We ran HSE on the point defect Mo_V (site 2 of 2) in Ir1 O8 V2 W1 (Imm2) (on 1 of 6 sublattice sites) and found that its ΔE_sub is 2.39 eV.
When the point defect P_S in Ag1 Bi1 Br2 S1 (Cmcm) (on 1 of 6 sublattice sites) is calculated with rVV10 (remark: doubtful), the ΔE_sub is 1.39 eV.
When Sn substituting for As in Cu2AsO4 (I41/amd) (1 in 4) is calculated with r²SCAN, the ΔE_sub is -0.80 eV.
We ran MS-B86bl on the point defect Mn_Ni in nickel(II) aluminate (I4_1/amd) (on 1 of 4 sublattice sites) (remark: doubtful: it includes the strain energy of another functional's geometry) and found that its ΔE_sub is -2.35 eV.
We ran HSE on the point defect Zn_Ge (site 3 of 3) in Ag1 Ge4 La2 Pt3 (C222) (on 1 of 12 sublattice sites) and found that its ΔE_sub is 0.72 eV.
We ran WC on Pd substituting for Fe in L12 Ni3Fe (Pm-3m) (1 in 8) (remark: doubtful: it includes the strain energy of another functional's geometry) and found that its ΔE_sub is 0.61 eV.
When P substituting for S (3-fold site) in LaCr6S8 (R-3) (1 in 16) is calculated with r²SCAN, the ΔE_sub is 1.79 eV.
We ran GGA-PBEsol on the point defect C_N (site 3 of 6) in Al2 In2 N3 Sb1 (Pm) (on 1 of 12 sublattice sites) and found that its ΔE_sub is 1.91 eV.
We ran HSE on Pd substituting for Ag in AgInGa5 (P4/mmm) (1 in 8) and found that its ΔE_sub is -1.49 eV.
We ran r²SCAN on the point defect Pd_Ni (8-fold site) in Ge4 Ni3 Ti1 Y2 (P-4m2) (on 1 of 12 sublattice sites) and found that its ΔE_sub is -0.68 eV.
When the point defect As_Ge (site 1 of 3) in Ge4 La2 Mn1 Ni3 (P-4m2) (on 1 of 16 sublattice sites) is calculated with GGA-PBEsol, the ΔE_sub is -0.31 eV.
When Zn substituting for Cu (site 1 of 2) in Cu3BiSe4 (Pmn21) (1 in 12) is calculated with HSE, the ΔE_sub is -1.05 eV.